Computed values

* NiBi in Cmcm, (100) surface, 9.2 Å film: HSE06 calculated band gap 0.00 eV; vs measured: bulk NiBi (B8_1, P63/mmc): band gap = 0 eV (a metal, no gap)
* SrPt2Si(11-20) surface in P6222, hexagonal, 4.1 Å slab: PBEsol work function 3.08 eV
* Ag13In3 in Amm2, orthorhombic, neutral silver vacancy (site 5 of 7), 32-atom simulation cell: WC density of electronic states g(E) within roughly 0.4 eV on either side of the Fermi level 0.271 states/eV per atom
* Ca2Ga2O5 in Ima2, orthorhombic, substitutional germanium impurity at the oxygen site (4-fold site), 1/20 substitution: r2SCAN+rVV10 net magnetic moment of the simulation cell (spin only) 2 μB, largest single-site spin moment (m_max) 0.599 μB
* GeSi3 in Pmmn, (001) surface, 5.5 Å film, hydrogen-capped: HSE12 calculated Eg^dir 3.058 eV
* La2IrNi4Sb3 in P-4m2, Sn substituting for Sb (4-fold site), 16.7% Sn: PBEsol density of electronic states g(E) within roughly 0.4 eV on either side of the Fermi level 0.897 states/eV per atom
* Ca2MgPd4Sb3 in P-4m2: GAM density of electronic states g(E) within roughly 0.4 eV on either side of the Fermi level 0.482 states/eV per atom
* KBaSb(110) surface in F-43m, cubic, 8.6 Å slab: HISS electron affinity χ 2.18 eV
* Pb4Sn2S5Se in Pm, Br substituting for S (site 1 of 5), 1 in 20: HSE06 calculated maximum bandgap in the neighbourhood of the Fermi energy 0.273 eV, calculated highest occupied to lowest unoccupied eigenvalue gap 0.000 eV
* CuPtSb in F-43m, (110) surface, 12.9 Å film: AM05 (remark: doubtful: it includes the strain energy of another functional's geometry) E_surf 1.04 J m-2
* TiSiC2 in R3m, rhombohedral: PET-MAD-S 1.6+D3(BJ) (machine-learned potential) E_form -0.27 eV/atom
* γ′-TiCo3: PBEsol density of electronic states g(E) within roughly 0.4 eV on either side of the Fermi level 1.366 states/eV per atom, spin polarization P close to the Fermi level -14.10 %, largest single-site spin moment (m_max) 0.269 μB
* Ti6C3N2(110) surface in C2/m, monoclinic, 4.3 Å slab: HSE06 (remark: doubtful: it includes the strain energy of another functional's geometry) E_surf 3.02 J m-2
* CrSnO2 in R-3m: r2SCAN density of electronic states g(E) within roughly 0.4 eV on either side of the Fermi level 0.116 states/eV per atom, spin polarization P close to the Fermi level -0.28 %, largest single-site spin moment (m_max) 2.630 μB
* Heusler MnFe2Al in Fm-3m, Co substituting for Mn, 1 in 8: PBEsol (remark: not the ground state) unit-cell parameter a 5.594 Å, avg. dopant–NN distance (8 neighbors) 2.414 Å, relative change in volume per atom -0.323 %
* BaCaSr2Zn2Bi4 in Cm, monoclinic: PET-OMat-S+D3(BJ) (machine-learned potential) E_form -0.66 eV/atom
* Ag5Cu, (010) film, approximately 8 Å in thickness, {11-20}-oriented in the parent hexagonal frame, gold in place of the outermost silver: BEEF-vdW work function 5.03 eV
* FeAsSe in P21/c: PBEsol volume per atom 15.4 Å³/atom
* Ca8Bi5S in I-4, In substituting for Bi (site 1 of 2), 1 in 10: r2SCAN substitution energy E_sub 1.56 eV
* PtNiCu2Al6(010) surface in Cm, monoclinic, 8.3 Å slab: PBEsol E_surf 1.48 J m-2
* YbRhIn5 in P4/mmm, tetragonal, neutral rhodium vacancy, 28-site supercell, all Δμ = 0 relative to the elemental phases: r2SCAN+SOC (remark: doubtful: it includes the strain energy of another functional's geometry) defect formation enthalpy ΔHf 1.87 eV
* Fe4Ni, (10-11) film, around 8 Å thick, {733} surface in the parent cubic setting, substitutional Cu on the outermost Fe sites: GAM calculated band gap 0.00 eV
* Na2MnP2O7 in P-1, Mg substituting for Na (5-fold site), 1 in 8: HSE03 calculated maximum bandgap in the neighbourhood of the Fermi energy 3.728 eV, calculated highest occupied to lowest unoccupied eigenvalue gap 0.535 eV, net magnetic moment of the simulation cell (spin only) 19 μB, largest single-site spin moment (m_max) 4.466 μB
* BaZn2Al(11-20) surface in R-3m, rhombohedral, 6.6 Å slab: PBEsol density of electronic states g(E) within roughly 0.2 eV on either side of the Fermi level 0.610 states/eV per atom
* AcZnAsO(101) surface in P4/nmm, tetragonal, 11.3 Å slab: BEEF-vdW electron affinity χ 2.23 eV
* Ta4W4Mo3 in C2/m, monoclinic: PBEsol min. optical phonon freq. at Γ (imag. as negative) 59.91 cm⁻¹
* BaMg2AgSi(100) surface in I4mm, tetragonal, 4.5 Å slab: HSEsol work function 2.36 eV
* Y2Ir3Ga in P63/mmc, (10-10) surface, 14.2 Å film: r2SCAN avg. NN distance rNN 2.686 Å, geometric slab thickness excluding atomic radii 12.85 Å, smallest interatomic separation 2.518 Å
* RbMg4Sb3 in R-3m, rhombohedral, neutral antimony vacancy (8-fold site), 32-atom simulation cell: optB88-vdW calculated highest occupied to lowest unoccupied eigenvalue gap 0.000 eV
* Sc4CdGa11 in P4/mmm, middle pair: HSE06 density of electronic states g(E) within roughly 0.4 eV on either side of the Fermi level 0.287 states/eV per atom
* Cs2PoI6 in Fm-3m, cubic, substitutional hafnium impurity at the polonium site, 1/4 substitution: r2SCAN unit-cell parameter a 11.95 Å, avg. dopant–NN distance (6 neighbors) 2.851 Å, relative change in volume per atom -1.302 %
* Ca3Au9Sn2 in C2/m, monoclinic: r2SCAN density of electronic states g(E) within roughly 0.4 eV on either side of the Fermi level 0.351 states/eV per atom